We ran GGA-PBE on HfCrNbN3 (space group I4mm, no. 107) and found that its enthalpy of formation is -1.08 eV/atom.
We ran GGA-PBEsol on CdZn3Se4 (space group P-43m, no. 215) and found that its enthalpy of formation is -0.63 eV/atom.
We ran GGA-PBEsol on TaMoW2CN3 (space group P3m1) (remark: doubtful: it includes the strain energy of another functional's geometry) and found that its enthalpy of formation is -0.58 eV/atom.
When CaF2-type NiSi2 is calculated with GGA-PBEsol, the enthalpy of formation is -0.45 eV/atom. As measured, NiSi2 (Fm-3m) has a formation enthalpy of -94.2 kJ/mol (298 K).
When Sc6SnB2Sb (space group P4/mmm, no. 123) is calculated with GGA-PBEsol, the enthalpy of formation is -0.68 eV/atom.
When Sr2GaNbO6 (space group Fm-3m, no. 225) is calculated with GGA-PBE, the enthalpy of formation is -2.67 eV/atom.
When HfWS5 (space group I4mm, no. 107) is calculated with GGA-PBE, the enthalpy of formation is -0.46 eV/atom.
When Sc4Sb2O (space group I4/mmm) is calculated with MACE-MPA-0 (machine-learned potential), the enthalpy of formation is -1.46 eV/atom.
When TaMoN2Cl2 (space group P-6m2, no. 187) is calculated with PBE+D3(BJ), the enthalpy of formation is -0.28 eV/atom.
We ran r²SCAN on an ultrathin sheet of Zr2S2SeTe (remark: doubtful: it includes the strain energy of another functional's geometry) and found that its enthalpy of formation is -1.39 eV/atom.
When PbSi2C2Sn (space group P3m1, no. 156) is calculated with rev-vdW-DF2, the enthalpy of formation is 0.06 eV/atom.
When ZnMnSeTe (space group Pm) is calculated with GGA-PBEsol, the enthalpy of formation is -0.18 eV/atom.